Computed values

According to r2SCAN meta-GGA, InGa₂AlO₆ (space group P1) has an effective mass of electrons of 0.27 m_e.

At the DFT-LDA level, Sr₂HfZrO₆ (space group Pm) shows an effective mass of electrons of 0.54 m_e.

At the DFT-LDA level, ordered In₀.₆Al₀.₄As (space group Imm2) (remark: doubtful: the gap is so narrow that the bands may be inverted) shows an effective mass of electrons of 0.03 m_e.

According to r2SCAN meta-GGA, KLi₂Sb (space group R-3m) has an effective mass of electrons of 0.25 m_e.

At the r2SCAN meta-GGA level, BaScAgTe3 (space group Cmcm) shows an effective mass of electrons of 0.68 m_e.

At the DFT-LDA level, InAl2PAs2 (space group I-4m2) (remark: doubtful) shows an effective mass of electrons of 0.12 m_e.

According to r2SCAN meta-GGA, Al₆PAs₄Sb (space group P3m1) has an effective mass of electrons of 0.40 m_e.

At the LAK level, GeHfO₃ (space group R3m) shows an effective mass of electrons of 0.63 m_e.